First-principles data

Sr₂Cu₃Ga₂ (No. 12) by r²SCAN → formation energy -0.2 eV per atom
AcRu₂B₂ (No. 70) by r²SCAN → formation energy -0.5 eV per atom
Ba₂Eu₂Cu₂Ti₂O₁₁ (No. 123) by r²SCAN+U → formation energy -2.8 eV per atom
Bi₂InNbO₇ (No. 74) by r²SCAN → formation energy -1.9 eV per atom